Formula; Symmetry; Method; Largest altermagnetic splitting [eV]; Mean altermagnetic splitting [eV]; Lead of the best altermagnetic order over the best other [meV per magnetic atom]
SrFeVO5; C2/c; r²SCAN+U; 0.16; 0.033; 1.5
FeO; #3; r²SCAN+U; 0.35; 0.070; 6.5